DFT results

GGA-PBE gives ZrTi₃O₈ [#1] a CBM effective mass of 0.74 m_0.

GGA-PBEsol predicts that BaAl₂SnO₆ [#121] has a CBM effective mass of 0.24 m_0.

PBE+D3(BJ) predicts that Al₄S₃Se₃ [#10] (+0.75% uniaxial strain along [100]) has a CBM effective mass of 0.29 m_0.

GGA-PBE gives PbZrS3 [Pnma] (-2.4% biaxial strain in the (010) plane) a CBM effective mass of 0.82 m_0.

GGA-PBEsol gives an ultrathin sheet of SnGeHf₂O₆ (+1% biaxial strain in its plane) a CBM effective mass of 1.12 m_0.

GLLB-SC predicts that CdZnSSe [#25] (+0.8% biaxial strain in the (001) plane) has a CBM effective mass of 0.14 m_0.

r2SCAN+D3(BJ)-ATM gives Rh2O3(III)-type indium(III) oxide (+2.25% shear strain between [100] and [001]) a CBM effective mass of 0.18 m_0. As measured, unstrained In2O3 (Ia-3) has an electron mass of 0.3 m_e (density-of-states).

GGA-PBEsol gives SrAgSeCl [#129] a CBM effective mass of 0.21 m_0.

r²SCAN predicts that scandium phosphate [#82] (remark: doubtful) has a CBM effective mass of 0.68 m_0.

GGA-PBE gives Zn₃SSeTe [#156] (+0.75% biaxial strain in the (0001) plane) a CBM effective mass of 0.09 m_0.

r²SCAN gives pyrophanite (MnTiO3) [R-3] (remark: doubtful) a CBM effective mass of 2.73 m_0.

optB86b-vdW gives Zn2HfGeO6 [R3] a CBM effective mass of 0.30 m_0.